First-principles data

Compound  Space group  Theory  Shear modulus of elasticity [GPa]  Young's modulus E [GPa]  Poisson ratio (ν)  Volumetric mass density [g/cm³]  B [GPa]  A^U
BaPdGa  P213  r2SCAN  9.5  26.9  0.41  6.36  49.1  0.02